DFT results

When tetragonal Ti<sub>2</sub>Pt<sub>9</sub>Cu [P4/mmm] is calculated with r²SCAN, the intensity reflection coefficient at 450 nm is 66 %, the intensity reflection coefficient at 550 nm is 65 %, the intensity reflection coefficient at 633 nm is 64 % and the intensity reflection coefficient at 650 nm is 64 %.

When Mg2Au2In [P4/mbm] is calculated with r²SCAN, the intensity reflection coefficient at 450 nm is 82 %, the intensity reflection coefficient at 550 nm is 81 %, the intensity reflection coefficient at 633 nm is 83 % and the intensity reflection coefficient at 650 nm is 84 %.

We ran r²SCAN on cubic Sr<sub>2</sub>Ca<sub>6</sub>IrAu [Fm-3m] and found that its intensity reflection coefficient at 450 nm is 56 %, its intensity reflection coefficient at 550 nm is 47 %, its intensity reflection coefficient at 633 nm is 58 % and its intensity reflection coefficient at 650 nm is 59 %.

We ran r²SCAN on tetragonal Ba<sub>2</sub>Au<sub>3</sub>Ga<sub>4</sub>Al [P-4m2] and found that its intensity reflection coefficient at 450 nm is 48 %, its intensity reflection coefficient at 550 nm is 61 %, its intensity reflection coefficient at 633 nm is 62 % and its intensity reflection coefficient at 650 nm is 61 %.